1. interstitial Cr atom in amorphous hydrogenated silicon nitride, a-SiN:H, containing 20 at.% H, charge q = +2, E_F − E_VBM = E_g/2, mean of the per-cell minimum-energy sites: DD-PBE0 on r²SCAN geometries (remark: not checked against measurements; the glass is a bond-switching model; the guest binds to a flaw of the glass in some cells) insertion energy relative to an isolated Cr atom -1.70 eV
2. platinum dialuminide (Fm-3m, #225), Sb_Al center: optB86b-vdW on r²SCAN geometries (remark: not checked against measurements) heat of solution of antimony (references: bulk Sb and bulk Al) 1.07 eV
3. Nb₄N₃ (I4/mmm, #139), Na_Nb center, most favorable crystallographically distinct site: r²SCAN (remark: not checked against measurements) heat of solution of sodium (references: bulk Na and bulk Nb) 1.29 eV
4. dimolybdenum carbide (Pbcn, #60), Os_C center: PBEsol on r²SCAN geometries (remark: not checked against measurements) solution energy of Os relative to bulk Os and diamond 5.96 eV
5. palladium silicide (P-62m, #189), Sb_Pd center, most favorable crystallographically distinct site: optB86b-vdW on r²SCAN geometries (remark: not checked against measurements) heat of solution of antimony (references: bulk Sb and bulk Pd) 1.97 eV
6. copper dialuminide (I4/mcm, #140), Nb_Al center: RPBE on r²SCAN geometries (remark: not checked against measurements) heat of solution of niobium (references: bulk Nb and bulk Al) 0.25 eV
7. tantalum disilicide (P6₂22, #180), Os_Ta center, chemical potentials bounded by the elemental phases or spontaneous vacancy formation, competing compounds not considered: PBEsol on r²SCAN geometries (remark: not checked against measurements) dissolution energy of Os from bulk Os (Ta-rich) 1.25 eV, dissolution energy of Os from bulk Os (Si-rich) -0.50 eV
8. porous organosilicate glass (SiCOH) with two methyl groups to three Si (modelled as Si27C18O45H54), one NO molecule, at one cell's lowest site, centred 2.82 Å from the nearest atom of the undisturbed glass, closest contact N to H 2.67 Å: r²SCAN+rVV10 (remark: not checked against measurements; the glass is a bond-switching model; the search can miss sites where the gas takes an electron or reacts) solution energy E_sol (gas-phase reference, negative = bound) -0.25 eV, zero-point energy correction to the solution energy 0.02 eV
9. hafnium monocarbide (Fm-3m, #225), Pt_Hf center, chemical potentials bounded by the elemental phases or spontaneous vacancy formation, competing compounds not considered: RPBE on r²SCAN geometries (remark: not checked against measurements) dissolution energy of Pt from bulk Pt (Hf-rich) 4.11 eV, dissolution energy of Pt from bulk Pt (C-rich) 2.99 eV
10. diniobium nitride (P-31m, #162), Bi_N center, most favorable crystallographically distinct site: PBEsol on r²SCAN geometries (remark: not checked against measurements) Bi impurity formation energy, referenced to bulk Bi and N₂ 10.83 eV
11. interstitial Ta atom in amorphous hydrogenated silicon nitride, a-SiN:H, containing 20 at.% H, charge q = +2, E_F − E_VBM = E_g/2, mean of the per-cell minimum-energy sites: HSE06 on r²SCAN geometries (remark: not checked against measurements; the glass is a bond-switching model; the glass settled further in some cells) insertion energy relative to an isolated Ta atom -4.56 eV
12. interstitial Ir in OH-containing a-SiO₂ at one OH group per six Si, charge q = +3, E_F − E_VBM = E_g/2, mean of the per-cell minimum-energy sites: PBEsol on r²SCAN geometries (remark: not checked against measurements; the glass is a bond-switching model) incorporation energy with respect to bulk Ir 10.47 eV, insertion energy relative to an isolated Ir atom 2.10 eV